CoCuAl (Imma); PBE; average DOS within approximately ±0.2 eV of the Fermi level 0.571 states/eV per atom; degree of spin polarisation around E_F -21.87 %; maximum local spin moment 0.981 μB
AlGa₂InS₆ (Cm), uniaxial [010] strain of -1.5%; HSE06@PBE; calculated minimum direct energy gap 2.631 eV